transition-state theory on r2SCAN+rVV10 run on a-SiO2 (4.1 OH/nm²) bearing O-MoOF3* from O-H* + MoOF4 → O-MoOF3* + HF, reaction MoOF3* + H2 → MoHOF2* + HF, lateral cell area 1.45 nm², under 10 Pa of gas (remark: not checked against measurements; one patch of a glass that a learned potential made; the slab has a lower form) finished: log10(net TOF / s⁻¹) at 150 °C, without competing reactions = -17.4, log10(net TOF / s⁻¹) at 250 °C, without competing reactions = -13.6, log10(net TOF / s⁻¹) at 350 °C, without competing reactions = -11.1, log10(net TOF / s⁻¹) at 450 °C, without competing reactions = -9.2